formula	symmetry	case	theory	remark	result
In3AsSb2	P-3m1	Ge atom occupying an As lattice site, site fraction 1/4	PBE+D3(BJ)	doubtful	mean density of states in a window of roughly ±0.4 eV centred on EF 0.502 states/eV per atom
PdNiSi2	Pmmn	-	PET-OMat-S (machine-learned potential)	-	E_f -0.43 eV/atom